Calculated properties

Task: estimate the LAK with a full core hole on r2SCAN geometries result for an O atom (of a hydroxyl; neighbours Zn at 2.04 Å (which has 4 O), Zn at 2.05 Å (4 O), In at 2.14 Å (5 O); H at 0.979 Å; 0.98 Å from the defect) at interstitial H (charge +1; as a hydroxyl; nearest metals In at 2.5 Å, Zn at 2.5 Å, Zn at 2.6 Å, Zn at 2.8 Å and Zn at 2.8 Å) in amorphous In-Zn oxide (In:Zn = 1:5) (remark: such values missed their lab check; a learned potential made the glass; includes a lasting rearrangement of the glass).
Answer: chemical shift of the O K absorption edge onset vs. the same atom with the defect absent 2.23 eV and O K-edge absorption centroid shift relative to the same atom without the defect 1.08 eV

Task: estimate the hybrid DFT (HSE06) result for Te on Se's site in MgZn7Se8 [F-43m] (an ordered alloy, on the 16e site with 4 Zn neighbours at a mean 2.47 Å, with the pure elements as reservoirs) (remark: not checked against measurements).
Answer: ΔH<sub>f</sub> (E<sub>F</sub> = E<sub>VBM</sub> + E<sub>g</sub>/2) 0.70 eV, preferred defect charge q with the electron chemical potential at mid-gap 0.00 e and defect formation energy at the valence band maximum (q = 0) 0.70 eV

Task: estimate the DFT (r2SCAN) result for P-4m2 GaAlAs<sub>2</sub> doped with 1.4×10²¹ cm⁻³ Cd (12.5% of the Ga sites) (long-range-ordered alloy, regularly spaced neutral dopants, constrained to the pristine r2SCAN cell, no SO coupling) (remark: the same calculation in HSE06 missed its lab check).
Answer: computed band gap change of the undoped host at the same hole concentration in a jellium background 0.026 eV, optical gap widening in a charged cell of the undoped host with as many holes and a uniform negative background 0.409 eV, optical mass of the pristine host at the same hole density with compensating jellium 0.514 m₀ and bare plasma energy of the undoped host with the same number of holes in jellium 1.92 eV

Task: estimate the r2SCAN on HSE06 geometries result for a complex of a substitutional Ca impurity at the Zr site and an interstitial H atom in monoclinic ZrO<sub>2</sub> [P2<sub>1</sub>/c, no. 14] (charge 0, spin 1/2, about C1 symmetry, nucleus: Zr with 7 O at 2.05 to 2.32 Å, 2.14 Å from the atom with the most spin) (remark: this charge is never the stable one).
Answer: e²qQ/h (⁹¹Zr) 23.4 MHz and Voronoi spin population of the atom -0.009 electrons

Task: estimate the LC-ωPBE-D3(BJ)/SMD//B3LYP-D4 result for Si-C bond cleavage of the SiF<sub>3</sub>-CH<sub>2</sub>NH<sub>2</sub> cluster by the OH⁻ anion in aqueous solution (pristine or plasma-exposed low-k film model) (plus 3 explicit H2O, etchant conc. 1 M, proceeding associatively) (remark: this method missed its lab check).
Answer: maximum Gibbs energy rise from the reactants or any minimum to a later transition state at 25 °C 118.0 kJ/mol and log₁₀(k<sub>TST</sub>/s⁻¹) per bond (25 °C, [etchant] = 1 M) -7.9

Q: What does binary-encounter-Bethe (BEB) theory on G0W0 levels//ωB97X-D3(BJ) give for gaseous InMe2(StBu) (name: (tert-butanethiolato)dimethylindium) (remark: not checked against measurements)?
A: The ionization rate constant K<sub>iz</sub> for Maxwellian electrons at T<sub>e</sub> = 2 eV is 1e-15 m³/s, the ionization rate constant K<sub>iz</sub> for Maxwellian electrons at T<sub>e</sub> = 3 eV is 7.1e-15 m³/s, the ionization rate constant K<sub>iz</sub> for Maxwellian electrons at T<sub>e</sub> = 5 eV is 4.2e-14 m³/s and the ionization rate constant K<sub>iz</sub> for Maxwellian electrons at T<sub>e</sub> = 10 eV is 2e-13 m³/s.

Task: estimate the RPBE result for Pd4 cluster on Ag(111) (most stable configuration found, no reaction with the surface) (remark: the same calculation in r2SCAN+rVV10 missed its lab check; rests on an intact structure that is metastable against reacting with the surface; this method wrongly makes the bulk metal magnetic).
Answer: energy per atom above the bulk-metal reference 0.67 eV

Task: estimate the r2SCAN ΔSCF on r2SCAN+rVV10 geometries result for a Cl atom (bonded to 3 Ta of the surface; one of 3 alike) of reacted SiCl4 (split into ClSi (on Ta) and 3 × Cl (on Ta)) on bare (110)-oriented tantalum surface (areal coverage of 0.81 per square nanometer) (remark: not checked against measurements; other products may be lower).
Answer: Cl 2p3/2 BE shift (after adding the work function of the surface without adsorbates, reference: Cl attached to Si in SiCl<sub>4</sub> vapor) -2.19 eV, Cl 2p3/2 BE shift, initial-state part (adsorbate-free surface WF added, reference: Cl bonded to Si in gas-phase SiCl<sub>4</sub>) 0.96 eV and electronic relaxation part of the work-function-corrected chlorine 2p3/2 XPS shift vs. Cl attached to Si in SiCl<sub>4</sub> vapour (Φ of the adsorbate-free surface added) -3.15 eV

Q: What does r2SCAN on r2SCAN+rVV10 geometries give for a C atom (in C5H14NOSn; bonded to 3 H and N; one of 2 alike) of the adsorbed product of the step O-Sn(iPr)(NMe2)2* + H2O → O-Sn(iPr)(NMe2)(OH)* + HNMe2 (earlier: Sn(iPr)(NMe2)3 binds at O-H and loses NMe2 as HNMe2) on InGaZnO<sub>4</sub> (amorphous, 6.9 surface OH per nm²) (areal coverage of 0.86 per square nanometer) (remark: one small patch, and a learned potential made the glass; the surface is metastable, as it has a lower form; the product may have lower forms)?
A: The initial-state Bader charge of C (no core hole) is 0.31 e, the Bader charge of C with the core hole (hole charge included) is -0.78 e, the number of electrons gained by the adsorbate on core-hole formation from Bader analysis, which overestimates the charge transfer is 0.16 and the spread of initial-state C 1s binding-energy shifts over like sites (maximum minus minimum) is 0.30 eV.

Q: What does G0W0@r2SCAN + r2SCAN relaxation energies give for a substitutional Bi impurity at the Al site in cubic InAl<sub>3</sub>P<sub>4</sub> [P-43m, no. 215] (ordered phase of the alloy) (remark: spin-orbit coupling matters here, and is left out; the host's gap may be too narrow; not converged with the cell's size; not checked against measurements)?
A: The ε(+/2+) − E<sub>v</sub> is 0.66 eV and the ε(0/+) − E<sub>v</sub> is 1.22 eV.

Q: What does transition-state theory on PBEsol give for an adsorbed W monomer on a pseudomorphic Cu double layer on Rh(111) (remark: not checked against measurements; a lower site may have been missed; the adatom is metastable, as it's lower once it enters or rearranges the surface; it's partly embedded in the top layer; functionals disagree on its spin; the added element's arrangement is assumed; the prefactor is assumed, and may be tenfold off)?
A: The rate constant k<sub>ex</sub>(25 °C) per path for exchange with a surface atom is 6.1e+09 s⁻¹, the rate constant k<sub>ex</sub>(100 °C) per path for exchange with a surface atom is 3.1e+10 s⁻¹, the rate constant k<sub>ex</sub>(250 °C) per path for exchange with a surface atom is 2.1e+11 s⁻¹ and the rate constant k<sub>ex</sub>(400 °C) per path for exchange with a surface atom is 6.5e+11 s⁻¹.

Task: estimate the TASK on r2SCAN+rVV10 geometries result for (0001)-oriented wurtzite Al<sub>0.67</sub>Sc<sub>0.33</sub>N between shorted (111)-oriented platinum electrodes (8 cation planes thick, ordered alloy with zigzag chains of the rarer cation, fcc Pt strained to fit the film, abrupt single-domain model, with Nb in place of the metal of the electrode's first plane at its top interface) (remark: not checked against measurements; an electrode reconstructed; such voltages were far off in lab checks, mostly with the wrong sign).
Answer: V<sub>built</sub>-in (top-electrode minus bottom-electrode electron barrier, zero electric displacement) -0.91 V

Q: What does hybrid DFT (HSE06) give for W on Hf's site next to interstitial H in monoclinic HfO2 [P21/c] (charge +1, spin 1, about C1 symmetry, nucleus: O with 1 H at 0.98 Å, 1 W at 2.15 Å and 2 Hf at 2.20 to 2.25 Å, 2.15 Å from the atom with the most spin)?
A: The p-orbital spin population in the atom's PAW sphere is -0.001 electrons.

Task: estimate the ωB97M-V/C-PCM//B3LYP-D4 result for the aqueous oxidation of the Si-H bond of Si(SiH3)3-H (a cluster model of silicon) by HO2⁻ (4 further explicit waters, etchant at 1 mol/L, multistep oxidation) (remark: this method missed its lab check; probably too high, as this functional overestimates saddles with a long O-O bond).
Answer: ΔG(isolated reactants → TS2) at 25 °C (H-O forms while Si-H and O-O break in TS2) 92.0 kJ/mol

Task: estimate the HISS result for near-interface C dangling bond (C_3 back-bonds) at SiO<sub>2</sub>/diamond(111) (0.9 Å into the diamond from interface 2) (remark: one site in one model; shallow levels aren't counted).
Answer: stable charge with the Fermi level at the VBM of diamond 1 e and stable charge with the Fermi level at the CBM of diamond -1 e

Task: estimate the RPBE result for V at the coincidence interface of Cu(111) with N-terminated TiN(111) (one solute atom per 0.66 nm², matched at 4:3 surface cells, rotated by 30°, TiN strained by -2.4% and -2.4%) (remark: the same calculation in r2SCAN missed its lab check; an idealized interface, with no sites tried inside the TiN; the two sides sheared, so it depends on the coverage).
Answer: Rice-Wang ΔW<sub>sep</sub> per solute, solute retained on the cleaved TiN surface (< 0 embrittling) -0.69 eV

Q: What does ωB97M-V/SMD//B3LYP-D4 give for the oxidative attack of H<sub>2</sub>O<sub>2</sub> on the Ge–Si bond of the GeH<sub>2</sub>(SiH<sub>3</sub>)–SiH<sub>3</sub> cluster model of SiGe in water (stepwise oxidation mechanism, 2 additional explicit waters, etchant concentration 1 mol/L) (remark: this method missed its lab check)?
A: The Gibbs free energy of the reactant complex relative to the separated reactants at 25 °C is 26.5 kJ/mol, the G<sub>rel</sub> (intermediate, scissile bond intact, 25 °C, zero at separated reactants) is 122.2 kJ/mol, the Gibbs energy of the second transition state relative to the separated reactants (Ge-O forms, Ge-Si breaks, O-O breaks and H transfer, 25 °C) is 140.0 kJ/mol and the free energy of the product complex with respect to the isolated reactants at 25 °C is -400.1 kJ/mol.

Task: estimate the RPBE//rev-vdW-DF2 result for the reaction Ru(CH3)Cp(CO)2(g) + 2 HCHO(g) → Ru(s) + 3 C2H2(g) + 4 CO(g) + 3 H2(g) (remark: this method missed its lab check, putting depositions too far uphill).
Answer: electronic energy of reaction 8.51 eV, reaction free energy at 200 °C with each gas at 1 bar 2.83 eV, reaction free energy at 300 °C with each gas at 1 bar 1.83 eV and reaction free energy at 400 °C with each gas at 1 bar 0.83 eV

Q: What does optB86b-vdW on r2SCAN geometries give for vacancy-assisted La migration in hexagonal TaSi<sub>2</sub> [P6<sub>2</sub>22, no. 180] (replacing silicon, with a silicon-site vacancy as its partner) (remark: not checked against measurements)?
A: The solute–vacancy binding energy (positive = attractive) is 2.81 eV.

Task: estimate the DFT (PBEsol) result for the band of the Si-O stretch of OH bonded to Si (mixed with the motion of the slab's own bonds; the higher in wavenumber of 2 such; 2 modes per cell) at the reacting site after the step O-SiMe3* + AlMe3 → O-AlMe2* + SiMe4 (earlier: SiMe3(NMe2) binds at O-H and loses NMe2 as HNMe2) on low-cristobalite SiO<sub>2</sub>(101) (single-silanol coverage: 4.9 nm⁻²) (1.6 nm² surface cell) (remark: not checked against measurements; the product may have lower forms; rough, from few k-points).
Answer: IR band intensity per simulation cell (sum over both field directions parallel to the surface) 150 km/mol

Task: estimate the harmonic transition-state theory on RPBE//rev-vdW-DF2 result for the reaction CH2CO* → CH2* + CO* on Si-terminated MnP-type RhSi(011) (axes b < a < c) precovered with 15.2 Si per nm² (1.58 nm² cell) (remark: an adsorbed state may be short-lived; the surface itself rearranges).
Answer: log10 of the reverse rate constant in s⁻¹ at 300 °C, per site at unit coverages 3.7

Q: What does hybrid DFT (HSE06) give for a complex of a substitutional N impurity at the O site and a vacancy on the O sublattice in bixbyite In<sub>2</sub>O<sub>3</sub> [Ia-3, no. 206] (overall spin moment 1 μB when the defect charge is +2, 0 μB when it is +1, metastable arrangement when it is +2) (remark: one charge is never the lowest (negative U))?
A: The ε(+/2+) − E<sub>v</sub> is 0.86 eV and the E<sub>c</sub> − ε(+/2+) is 1.74 eV.

Q: What does hybrid DFT (HSE06) give for the Ge-Ge + 2F complex at a regular bond near the nitrided GeO<sub>2</sub>/Ge(001) interface (1.1 angstroms inside the germanium from interface 2) (remark: one site in one model; not checked against measurements)?
A: The binding energy (positive if bound) relative to 2 separate atoms of interstitial F 7.0 Å into the Ge (Fermi level at the VBM of Ge) is 1.73 eV, the binding energy (positive if bound) relative to 2 separate atoms of interstitial F 7.0 Å into the Ge (Fermi level at mid-gap of Ge) is 1.74 eV and the binding energy (positive if bound) relative to 2 separate atoms of interstitial F 7.0 Å into the Ge (Fermi level at the CBM of Ge) is 1.07 eV.

Q: What does LAK with a full core hole on r2SCAN geometries give for an O atom (neighbours Ga at 1.82 Å (which has 4 O), Ga at 1.93 Å (5 O), In at 2.19 Å (5 O), Zn at 2.31 Å (5 O); 2.58 Å from the defect) at an O vacancy (charge +2; the missing O was bonded to 2 In, 1 Ga and 1 Zn; nearest metals In at 2.3 Å, Zn at 2.3 Å, In at 2.9 Å, Ga at 2.9 Å and Ga at 3.4 Å) in amorphous 2:3:1 indium-gallium-zinc oxide (remark: such values missed their lab check; a learned potential made the glass)?
A: The chemical shift of the O K absorption edge onset vs. the same atom with the defect absent is -0.09 eV and the O K-edge absorption centroid shift relative to the same atom without the defect is 0.09 eV.

Q: What does LAK with a full core hole on r2SCAN geometries give for an O atom (neighbours Ga at 1.79 Å (which has 4 O), Ga at 1.86 Å (4 O), Ga at 2.02 Å (5 O)) in amorphous 1:3:2 indium-gallium-zinc oxide (defect-free, melt-quenched sample 6, broadened by 1 eV, energy scale aligned to the experimental peak of ZnO) (remark: such values missed their lab check; a learned potential made the glass)?
A: The oxygen K-edge XAS onset (0.25 Mb cross-section threshold) is 532.86 eV, the absorption-weighted mean photon energy ⟨E⟩ at the O K edge from 528 to 548 eV is 538.79 eV, the energy of the 1st of 3 peaks in the oxygen K-edge X-ray absorption spectrum is 535.0 eV, the energy position of oxygen K-edge XANES peak 2 of 3 is 538.8 eV and the E<sub>peak</sub> (O K-edge absorption, peak 3 of 3) is 540.9 eV.

Task: estimate the ωB97M-V/SMD//B3LYP-D4 result for the aqueous cleavage of the Si-N bond of Si(OH)3-NHSi(NH2)3 (a cluster model of silicon nitride) by acid hydrolysis with H3O⁺ (3 further explicit waters, etchant at 1 mol/L, associative path) (remark: this method missed its lab check; the change with temperature is unreliable; ωB97M-V's Si-N barriers are far below those from measured etch rates).
Answer: maximum Gibbs energy rise from the reactants or any minimum to a later transition state at 80 °C 53.5 kJ/mol, log₁₀(k<sub>TST</sub>/s⁻¹) per bond (80 °C, [etchant] = 1 M) 5.0, maximum Gibbs energy rise from the reactants or any minimum to a later transition state at 160 °C 58.4 kJ/mol and log₁₀(k<sub>TST</sub>/s⁻¹) per bond (160 °C, [etchant] = 1 M) 5.9

Task: estimate the DFT (PBEsol) result for orthorhombic Nb<sub>3</sub>B<sub>4</sub> [Immm, no. 71] (remark: not checked against measurements).
Answer: electron-phonon coupling parameter 0.319, λ<sub>tr</sub> (∥ a) 0.313, transport electron-phonon coupling constant λ<sub>tr</sub> along b 0.333, transport EPC constant λ<sub>tr</sub> (c axis) 0.335 and logarithmically averaged phonon energy ħω_log 36.3 meV

Task: estimate the rev-vdW-DF2 on r2SCAN+rVV10 geometries result for one NH3 molecule in amorphous SiOₓ with x = 1.75 (modelled as Si40O70) (at one cell's lowest site, centred 2.29 Å from the nearest atom of the undisturbed glass, closest contact H to O 1.94 Å) (remark: not checked against measurements; the glass is a bond-switching model).
Answer: solution energy E<sub>sol</sub> (gas-phase reference, negative = bound) -0.57 eV

Q: What does DFT (r2SCAN) give for InAlP2 (P-4m2) with O on 6.25% of the P sites (1.4×10²¹ cm⁻³) (ordered alloy, periodic array of neutral dopants, at the undoped r2SCAN lattice, site symmetry mm2) (remark: not checked against measurements)?
A: The ⟨d<sub>NN</sub>⟩ around O is 2.359 Å, the distance from O to its closest neighboring atom is 1.785 Å, the maximum nearest-neighbor (NN) distance d<sub>max</sub> of O is 2.933 Å, the O off-centering distance is 0.70 Å, the spin magnetic moment per dopant atom is 0.99 Bohr magnetons and the avg. NN bond length of the replaced host atom (undoped) is 2.463 Å.

Task: estimate the HISS result for V_O + N near the interface of a-Al<sub>2</sub>O<sub>3</sub> on a-InGa<sub>3</sub>Zn<sub>2</sub>O<sub>8</sub> (0.7 Å into the a-Al<sub>2</sub>O<sub>3</sub> from interface 1) (remark: one site in one model; a lower state of another sort isn't counted; a lower structure may be missing; the passivant doesn't stay bonded at the defect; includes a wider rearrangement of the stack; an unsure charge correction; not checked against measurements).
Answer: E<sub>bind</sub> of N (isolated-atom reference, positive = stable against loss of the atom), E<sub>F</sub> at the amorphous InGa<sub>3</sub>Zn<sub>2</sub>O<sub>8</sub> VBM 7.30 eV

Q: What does r2SCAN + T-matrix and Boltzmann transport give for a substitutional H impurity at the As site in zinc-blende InAs (1×10²⁰ cm⁻³ neutral defects, hydrogen relaxed off-site into a vacancy–interstitial-like configuration) (remark: this method missed its lab check; the host's gap nearly or wholly closes in this functional)?
A: The phonon thermal conductivity at 200 K is 13.1 W/(m K), the phonon thermal conductivity at 400 K is 7.92 W/(m K) and the phonon thermal conductivity at 600 K is 5.72 W/(m K).

Task: estimate the hybrid DFT (HSE06) result for a complex of a substitutional Ga impurity at the Si site and a substitutional S impurity at the C site in 4H-SiC [P6<sub>3</sub>mc, no. 186] (4H polytype, charge 0, spin 1/2, on the hexagonal site of C and the hexagonal site of Si, about C1 symmetry, nucleus: Si with 3 C at 1.83 to 1.84 Å and 1 S at 2.19 Å, with the most spin) (remark: may not be the lowest state of this charge; the cell is far too small for this state; sensitive to the k-mesh).
Answer: Voronoi spin population of the atom 0.114 electrons, local s-channel spin population (PAW-sphere projection) 0.004 electrons, p-orbital spin population in the atom's PAW sphere 0.040 electrons and d contribution to the site's PAW-sphere spin magnetisation 0.008 electrons